First-principles data

Compound; Space group; Theory; Remark; ΔH_mix relative to AuInSn (Amm2) and AuInSb (Amm2) [meV atom⁻¹]
SnIn4Au4Sb3; Amm2; optB88-vdW; doubtful: it includes the strain energy of another functional's geometry; -1.014
Au4In4Sn3Sb; Pm; DFT (PBEsol); doubtful; 3.272